Simulation summary

Crystal & Case & Theory & Remark & Final-state component of the Al 2p3/2 CLS (referenced to the substrate line) [eV] \\
\hline
F/AlN(0001) at θ = 0.75 F per surface Al & surface Al atom (bonded to 3 N, and to Cl of the adsorbate; 1.7 Å below the adsorbate-free surface's top heavy atom) beside reacted HCl (split into Cl (on Al) and H (on F)), θ = 1.00 nm⁻² & r²SCAN ΔSCF on r²SCAN+rVV10 geometries & its lab check passed, but had no case like this; the slab has an unscreened polarization field; other products may be lower & 0.16 \\